Calculated properties

a-InGaZnO₄ at a low density of 5.24 g/cm³, O atom (bonded to 1 In and 2 Ga; 3.07 Å from the defect) at an O vacancy (charge 0; the missing O was bonded to 1 In, 1 Ga and 1 Zn; nearest metals Ga at 1.4 Å, Zn at 1.8 Å, In at 2.2 Å, Zn at 3.0 Å and In at 3.5 Å)
functional: LAK on r2SCAN geometries
remark: such values missed their lab check; a learned potential made the glass
quadrupole coupling C_Q of ¹⁷O: 4.97 MHz